Computed values

Calculations on Cd_Ni (site 1 of 2) in α-NiMoO4 (1-in-4 replacement) with GGA-PBEsol yield a M_tot per cell of 6 μ_B and a largest local magnetic moment (spin contribution) of 1.522 μ_B. Calculations on Hg substituting for In (site 2 of 2) in Y3InO6 (R-3) (1 in 4) with GGA-PBEsol yield a M_tot per cell of 1 μ_B and a largest local magnetic moment (spin contribution) of 0.184 μ_B. With WC, we obtain for Ag_W in hexagonal WO3 (P6/mmm) (1-in-6 replacement) (remark: doubtful: the moment doesn't fit the electron count, so bands are partly filled on this k-mesh) a M_tot per cell of 0.680 μ_B and a largest local magnetic moment (spin contribution) of 0.058 μ_B. Calculations on Sb_Se (next to 1 Cu and 1 Nb) in potassium copper niobium selenide KCu2NbSe4 (Pm) (1-in-16 replacement) with EV93 yield a M_tot per cell of 0.997 μ_B and a largest local magnetic moment (spin contribution) of 0.252 μ_B. Calculations on V_Br× (site 3 of 3) in lithium thallium bromide Li3Tl2Br5 (C2/m) (simulation box of 30 atoms) with r2SCAN+rVV10 yield a M_tot per cell of 1 μ_B and a largest local magnetic moment (spin contribution) of 0.099 μ_B. With r2SCAN+rVV10, we obtain for a neutral Cr-on-Mg antisite in Mg2Cr3GaS8 (R-3m) (28-atom cell) (remark: not the ground state) a M_tot per cell of 22 μ_B and a largest local magnetic moment (spin contribution) of 3.440 μ_B. With r2SCAN+rVV10, we obtain for Cl_S (site 2 of 3) in V2Pt2S3Se5 (Cm) (1-in-6 replacement) a M_tot per cell of 5 μ_B and a largest local magnetic moment (spin contribution) of 1.877 μ_B. With r²SCAN, we obtain for a neutral Ge-on-As antisite in BaGeAs2O8 (C2/m) (36-atom cell) a M_tot per cell of 1 μ_B and a largest local magnetic moment (spin contribution) of 0.621 μ_B. With HSE06+D3(BJ), we obtain for Ti3Sn12S15P2Se13 (Cm) (far pair) (remark: doubtful: a missing or small moment may come from starting with too little spin, or none) a M_tot per cell of 0.000 μ_B and a largest local magnetic moment (spin contribution) of 0.000 μ_B. Calculations on Pb_Al (site 3 of 3) in Al4CO4 (Cmc21) (6.25% Pb doping) with N12 yield a M_tot per cell of 1 μ_B and a largest local magnetic moment (spin contribution) of 0.256 μ_B. With rVV10, we obtain for V_Se× (site 2 of 2) in ZrSSe (Pmn21) (simulation box of 24 atoms) (remark: doubtful: the moment doesn't fit the electron count, so bands are partly filled on this k-mesh) a M_tot per cell of 1.766 μ_B and a largest local magnetic moment (spin contribution) of 0.243 μ_B. Calculations on Co_Fe in uranium iron arsenide UFeAs2 (P4/nmm) (25% Co doping) with DFT-LDA (remark: doubtful) yield a M_tot per cell of 1.016 μ_B and a largest local magnetic moment (spin contribution) of 0.551 μ_B. Calculations on F_O in barium zirconium tin oxide Ba2ZrSnO6 (I4/mmm) (1-in-18 replacement) with r2SCAN+D3(BJ) (remark: doubtful) yield a M_tot per cell of 1 μ_B and a largest local magnetic moment (spin contribution) of 0.180 μ_B. With GGA-PBEsol, we obtain for V substituting for Hg in HgTe (P3221) (1 in 12) (remark: doubtful: the moment doesn't fit the electron count, so bands are partly filled on this k-mesh) a M_tot per cell of 2.889 μ_B and a largest local magnetic moment (spin contribution) of 2.376 μ_B. With AM05, we obtain for Fe_Pt in lithium platinum hydride Li2PtH6 (Fm-3m) (1-in-8 replacement) a M_tot per cell of 2 μ_B and a largest local magnetic moment (spin contribution) of 1.929 μ_B. With LMBJ, we obtain for Cr_B in wurtzite BN (1-in-24 replacement) a M_tot per cell of 3 μ_B and a largest local magnetic moment (spin contribution) of 2.661 μ_B. Calculations on V_In× (site 1 of 2) in indium gallium aluminum phosphide In2Ga5AlP8 (P3m1) (simulation box of 48 atoms) with AM05 (remark: doubtful: the moment doesn't fit the electron count, so bands are partly filled on this k-mesh) yield a M_tot per cell of 0.554 μ_B and a largest local magnetic moment (spin contribution) of 0.083 μ_B. Calculations on Ce substituting for La in LaAuPb (Cmc21) (1 in 8) with r2SCAN+rVV10 yield a M_tot per cell of 1.001 μ_B and a largest local magnetic moment (spin contribution) of 1.018 μ_B. Calculations on Au substituting for Ni (site 6 of 6) in Ni6Cu7Al (Amm2) (16.7% Au) with r²SCAN (remark: doubtful) yield a M_tot per cell of 1.913 μ_B. With GGA-PBEsol, we obtain for Zn_Al in K2H2AlOF5 (Cmcm) (1-in-4 replacement) a M_tot per cell of 1 μ_B and a largest local magnetic moment (spin contribution) of 0.208 μ_B. Calculations on Zn_Si in X1-Lu2SiO5 (1-in-4 replacement) with GGA-PBEsol yield a M_tot per cell of 2 μ_B and a largest local magnetic moment (spin contribution) of 0.391 μ_B. With vdW-DF2, we obtain for a neutral In vacancy (site 6 of 6) in In6GaAlN8 (Cm) (32-atom cell) a M_tot per cell of 3 μ_B and a largest local magnetic moment (spin contribution) of 0.473 μ_B. Calculations on Bi_Te (6-fold site) in barium calcium manganese telluride BaCaMnTe3 (Cmcm) (1-in-18 replacement) with WC (remark: not the ground state) yield a M_tot per cell of 29 μ_B and a largest local magnetic moment (spin contribution) of 4.333 μ_B. With r2SCAN+rVV10, we obtain for V_Se× (next to 1 Mn and 2 Pt) in a sheet of manganese platinum selenide MnPt2Se6 (simulation box of 27 atoms) (remark: doubtful: the moment doesn't fit the electron count, so bands are partly filled on this k-mesh) a M_tot per cell of 9.5 μ_B and a largest local magnetic moment (spin contribution) of 3.801 μ_B. Calculations on Ge substituting for Te in wurtzite MgTe (P63mc) (1 in 18) with HSE yield a M_tot per cell of 2 μ_B and a largest local magnetic moment (spin contribution) of 0.733 μ_B. With r²SCAN, we obtain for H_i× in sodium calcium yttrium fluoride NaCaYF6 (P3) (simulation box of 27 atoms) a M_tot per cell of 1 μ_B and a largest local magnetic moment (spin contribution) of 0.270 μ_B. Calculations on H_O (4-fold site) in gadolinium niobium oxide GdNbO4 (C2/c) (3.12% H doping) with GGA-PBEsol yield a M_tot per cell of 55 μ_B and a largest local magnetic moment (spin contribution) of 6.867 μ_B. With DFT-LDA, we obtain for Bi substituting for Mg (site 2 of 2) in Mg3HgS4 (Pmn21) (1 in 12) a M_tot per cell of 0.989 μ_B and a largest local magnetic moment (spin contribution) of 0.682 μ_B. Calculations on V_Sn× (4-fold site) in Sn2GeSi3N8 (R3m) (simulation box of 28 atoms) with GGA-PBEsol yield a M_tot per cell of 2.047 μ_B and a largest local magnetic moment (spin contribution) of 0.538 μ_B. Calculations on V_H× in InHS (P-1) (simulation box of 24 atoms) with rVV10 yield a M_tot per cell of 1 μ_B. Calculations on P_N in Ba3NiN2O (P4/mmm) (1-in-8 replacement) with r²SCAN (remark: doubtful) yield a M_tot per cell of 7.997 μ_B. Calculations on S substituting for Cl in UPO4Cl (Cmcm) (1 in 4) with v2-sregTM yield a M_tot per cell of 7 μ_B and a largest local magnetic moment (spin contribution) of 1.902 μ_B.